According to r2SCAN+rVV10, Cs4CoH6 in Im-3m has a V/N of 27 Å^3/atom.
At the r2SCAN+rVV10 level, SrCrHO2 in P42/mmc shows a formation enthalpy of -2.2 eV per atom.